{"formula": "orthorhombic Sc2Fe2Ge3", "sg": "#63", "xc": "HSE06 hybrid DFT", "density of states N(E) averaged over approximately EF ± 0.4 eV [states/eV per atom]": 0.307, "electron spin polarization in an energy window around EF [%]": -37.44, "maximum spin magnetic moment on a single atom [Bohr magnetons]": 3.014}
{"formula": "tetragonal Ga4PAsSb2", "sg": "#121", "xc": "r2SCANh", "calculated direct gap Eg,dir [eV]": 1.068}